Simulation summary

CaAg$_{2}$Ge [Cm, No. 8]; r²SCAN; DOS(E$_{F}$) 0.34 per eV per atom
MgInSn$_{2}$ [P4/mmm, No. 123]; r²SCAN; average atomic basin volume of magnesium from Bader analysis 7.7 Å3; average atomic basin volume of indium from Bader analysis 25.6 Å3; average atomic basin volume of tin from Bader analysis 34.1 Å3
Fr$_{2}$AgAmBr$_{6}$ [Fm$\bar{3}$m, No. 225]; r2SCAN+rVV10; mean atomic volume 36.0 A^3/atom
Zn$_{11}$In [I4$_{1}$/amd, No. 141]; r²SCAN; imaginary part of the interband dielectric function at 0.5 eV 154; imaginary part of the interband dielectric function at 0.75 eV 118; imaginary part of the interband dielectric function at 1 eV 93; imaginary part of the interband dielectric function at 1.25 eV 74; imaginary part of the interband dielectric function at 1.5 eV 68; imaginary part of the interband dielectric function at 2 eV 34
brannerite (UTi$_{2}$O$_{6}$); r2SCAN+U; electron effective mass along the b axis 2.2 m₀; m$_{e}$* (19° from a*) 5.1 m₀; electron effective mass m$_{e}$* at 19° from c 15 m₀
Pt$_{9}$Si$_{2}$Sb [P4/mmm, No. 123]; r²SCAN; theoretical band gap 0.00 eV
C$_{20}$H$_{8}$F$_{10}$O$_{4}$ [P$\bar{1}$, No. 2]; r2SCAN+rVV10; convex hull distance ΔE$_{hull}$ 344 meV atom⁻¹; crystal binding energy relative to isolated atoms 5.21 eV/atom; crystallographic density D$_{x}$ 1.92 g/cc
Li$_{2}$TaVSe$_{4}$ [P$\bar{6}$m2, No. 187]; HSE06; theoretical band gap 0.00 eV